## ordinary Zn–O bond in the vicinity of the interface of amorphous HfO2 on amorphous InGaZn4O7, 1.9 Å into the amorphous InGaZn4O7 from interface 2, total charge 0, reaction: Zn-O + H2O → Zn-OH + H-O
HISS + transition-state theory with a kT/h prefactor results
remark: one path at one site in one model; not checked against measurements
log10 of the zero-point-corrected forward rate per second (at 125 °C): 2.6
log10 of the zero-point-corrected forward rate per second (at 400 °C): 7.1
log10 of the zero-point-corrected reverse rate per second (at 125 °C): 8.3
log10 of the zero-point-corrected reverse rate per second (at 400 °C): 10.4

## Nb-substituted InGaZnO4 (R3m, 11.1% of the Ga sublattice, 1.4×10²¹ cm⁻³), gallium and zinc occupying different crystal layers, neutral dopant superlattice, r2SCAN cell parameters of the undoped host, site symmetry m (C_s), SOC excluded
LAK on r2SCAN geometries results
remark: the same calculation in HSE06 missed its lab check; another form is close in energy, and other methods may prefer it
calculated change in the band gap (undoped host with as many electrons in jellium): 0.017 eV
rise of the absorption edge (undoped host with as many electrons in jellium): 1.343 eV
optical effective mass (undoped host with as many electrons in jellium): 0.465 m_e
unscreened plasma energy (undoped host with as many electrons in jellium): 2.01 eV

## amorphous SiO2 with an OH coverage of 4.1 nm⁻², etch step (*O)2SiF2 + HCl(g) + H2O(g) → (*O)SiClF2 + *OH + H2O(g) (HCl breaking the Si-O back bond, with H2O as the proton's relay; once the site has reacted with 1 HF), starting geometry around one Si atom: Si-F bonds of 1.57 and 1.58 Å, Si-O bonds of 1.59 and 1.61 Å, in a cell of 1.45 nm²
r2SCAN+rVV10 results
remark: this method missed its lab check on barriers; one patch of a glass that a learned potential made; one site of one small amorphous model; the surface is metastable, as it has a lower form
activation barrier (from the adsorbed state): 0.90 eV
transition-state energy (relative to the separated reactants): -0.33 eV
reverse barrier (from the adsorbed products): 0.20 eV
overall barrier (largest rise from any state to a later one, desorption included): 1.21 eV

## germanium (Fd-3m), Ga_Ge at the (111) intrinsic stacking fault, charge 0, carrier retained (heavily doped case), bulk site taken as zero
r2SCAN (VASP) results
remark: not checked against measurements
site energy (0.4 Å from the fault's middle, in hexagonal stacking): -0.035 eV
site energy (2.9 Å from the fault's middle, in hexagonal stacking): -0.035 eV
site energy (3.7 Å from the fault's middle, in cubic stacking): -0.024 eV
site energy (10.3 Å from the fault's middle, in cubic stacking): -0.004 eV

## Mo thermal ALD on Mo(110) with MoO2F2 as the precursor and SiH(CH3)3 as the co-reactant, doses: 10 Pa for 2 s then 100 Pa for 10 s, with 5 s purges
a mean-field microkinetic model on rev-vdW-DF2 (worse than guessing on published processes) results
remark: this model missed its lab check; some by-products' volatility is assumed; saturation is unsure, as dense layers rebuild the surface; no growth of Mo, with solid SiO2 favoured; that may be false, as this functional puts deposition too far uphill; not yet steady
net Mo growth per cycle (400 °C): 0.00 atoms/nm²

## near-interface N dangling bond back-bonded to two Si for Si3N4 on polar GaN faces, 3.3 Å into the amorphous Si3N4 from interface 2, the N face, (000-1), of GaN against Si3N4, total charge 0, reaction: N-H → bare N + H on a nearby anion
RPBE results
remark: one path at one site in one model; the reactants have a lower arrangement; not checked against measurements
forward barrier: 1.63 eV
reaction energy (final less initial state): 1.28 eV

## two-atom system of uncharged Li and Os in free space, lowest-lying state found, central collision (b = 0), energy in the centre-of-mass frame
scalar-relativistic CCSD(T) results
remark: not checked against measurements
distance of closest approach (at 300 eV): 0.535 Å
distance of closest approach (at 1000 eV): 0.3514 Å
distance of closest approach (at 3000 eV): 0.2205 Å

## a free-standing (111) film of 5 cation layers cut from polar orthorhombic (Pca21) ZrO2, polar axis c, with 2 H2O taken up on each face and 1 × (H⁺ taken off on the positive face and H⁺ added on the negative face) per 46 Å² cell
LDA on r2SCAN+rVV10 geometries results
remark: not checked against measurements
surface energy (mean of both faces, relative to the crystal and free H2O at 0 K): 0.24 J/m²
energy relative to the bulk monoclinic (P21/c) phase and free H2O at 0 K: 107.4 meV per cation
energy of the crystal that it was cut from relative to the bulk monoclinic (P21/c) phase: 40.1 meV per cation
energy change from the bare film (per cell, taking up H2O, negative if favorable): -7.415 eV

## hexagonal La2O3 (P-3m1), vacancy of O next to a vacancy of O, charge -3, spin 3/2, on the O site with 4 La at a mean 2.39 Å and the O site with 4 La at a mean 2.39 Å, about C2h symmetry, nucleus: O with 4 La at 2.35 to 2.45 Å, 4.59 Å from the atom with the most spin, mean of 2 alike
HSE06 results
remark: the ground state is unsure
principal ¹⁷O hyperfine value (smallest in size): 0.07 MHz
principal ¹⁷O hyperfine value (middle in size): 0.10 MHz
principal ¹⁷O hyperfine value (largest in size): -2.44 MHz
core-polarization part of the isotropic ¹⁷O hyperfine coupling: 0.66 MHz

## single adatom of Co on the Ru(0001) substrate capped with one pseudomorphic Ir layer
r2SCAN+rVV10 results
remark: this method missed its lab check on metal adatoms; the added element's arrangement is assumed
adsorption energy from the free atom (negative if bound): -3.995 eV

## gaseous FeH2(CO), name: carbonyldihydridoiron
CCSD(T)//ωB97X-D3(BJ) results
remark: not checked against measurements; a ground state's spin is unsure; spin-contaminated
adiabatic electron affinity: 1.79 eV

## gas-phase dissociative ionization e⁻ + Li(MeCp) → Li + MeCp⁺ + 2 e⁻
r2SCAN-D4//ωB97X-D3(BJ) results
remark: not checked against measurements; a ground state's spin is unsure
thermochemical threshold energy at 0 K: 11.13 eV

## aqueous-phase Si–N bond cleavage by H2O in the silicon nitride model cluster Si(OH)3-NH2, competing associative path, not the lowest found, 3 extra explicit waters, pure water
r2SCAN-D4/SMD//B3LYP-D4 results
remark: this method missed its lab check; ωB97M-V's Si-N barriers are far below those from measured etch rates
Gibbs energy barrier at 25 °C (largest rise from the reactants or any minimum reached first): 38.5 kJ/mol

## Gd-doped monoclinic HfO2 (P21/c) with Gd on 6.25% of cation sites and charge-compensating vacancies on 1.56% of O sites, in-plane lattice fixed to the polar phase's (001) plane at +3% biaxial strain, most stable orientation of this phase, one Hf30Gd2O63 special quasirandom structure
r2SCAN+rVV10 results
density: 9.799 g/cm³
effective polar phonon frequency: 331 cm-1

## SiH3SiH2 on Si-terminated tetragonal MoSi2(112) with 16.9 preadsorbed Si atoms/nm², cell cross-section 1.24 nm^2
rev-vdW-DF2 results
remark: this method missed its lab check on clean surfaces; the surface itself rearranges; the layer rearranges into a lower form than its reference; the layer has a lower arrangement that the search missed
formation energy (against SiH4(g) and H2(g)): -0.97 eV
change in adsorption energy from the clean surface (positive if weaker): -0.06 eV

## amorphous In-Ga-Zn oxide (In:Ga:Zn = 1:2:1), O atom (bonded to 1 In and 2 Ga; 3.78 Å from the defect) at an O vacancy holding two H (charge +2; as one H on metal and a hydroxyl; the missing O was bonded to 2 In, 1 Ga and 1 Zn; nearest metals Zn at 2.0 Å, Ga at 2.1 Å, In at 2.5 Å, In at 2.9 Å and Ga at 3.2 Å)
LAK on r2SCAN geometries results
remark: such values missed their lab check; a learned potential made the glass
quadrupole coupling C_Q of ¹⁷O: 5.21 MHz